First-principles data

[GGA-PBEsol] BaSb₂ (P2₁/m): volume = 33.7 Å³/atom